DFT results

| compound | case | functional | remark | aluminum 2p3/2 ionisation energy referred to the adsorbate-free surface's vacuum level after calibration against a single measured line [eV] |
|---|---|---|---|---|
| a-Al2O3 with OH coverage of 7.2 nm⁻² | surface Al atom (bonded to 6 O; 3.5 Å below the adsorbate-free surface's top heavy atom) beside intact adsorbed CH2, coverage 0.90 × 10¹⁴ cm⁻² | HSE06 ΔSCF on r2SCAN+rVV10 geometries | one small patch, and a learned potential made the glass; the surface is metastable, as it has a lower form; its calibration, in a metal, may not carry over; at best metastable, as a reacted form is lower; a bond of the surface opens | 79.14 |